We ran HSE06-D3(BJ)//r²SCAN+rVV10 with a ωB97M-V cluster correction on the etch step (*O)3Si(OCH3) + HF(g) + H2O(g) → (*O)2SiF(OCH3) + *OH + H2O(g) (HF breaking the Si-O back bond, with H2O as the proton's relay) on α-cristobalite SiO$_2$(101) surface with 4.9 single silanols/nm² (simulation cell of 1.63 nm²) (remark: not checked against measurements; a better way to the gas may need less; the product is barely a minimum) and found that its desorption energy of the gaseous product is 0.52 eV.